Σ3 (112)[1-10] symmetric tilt CSL boundary in CsCl-type NiAl with Al substituted by Co, solute coverage of one atom per 0.80 nm² by r2SCAN (remark: not checked against measurements; may not be fully relaxed) -> min E_seg vs. substitutional solute in bulk NiAl (E_seg < 0: segregation favored) -0.29 eV